Computed values

Crystal & Space group & Functional & Eg^dir − Eg (DD-r2SCANH) [eV] \\
\hline
YBiHf2O8 & P2 & DD-r²SCANH with spin-orbit coupling & 0.00 \\